First-principles data

Compound, Space group, System, Theory, Remark, Result
tin sesquiselenide, Cc, "neutral Se monovacancy (V(Se)) (site 2 of 3), in the selenium-rich limit, using a cell of 30 atoms", LDA, doubtful: it includes the strain energy of another functional's geometry, formation energy E_f 0.9 eV
CaSiO3, Cmcm, -, PBEsol, -, electron effective mass m* 0.69 m0
NdNi2P2, I4/mmm, "(100) surface, 3.9 Å film", PBEsol+U+SOC, -, net magnetization 0.7 μ_B/atom
Ca5NbN4F2, Amm2, "Sb substituting for Nb, 1 in 4", r²SCAN, -, substitution energy 4.2 eV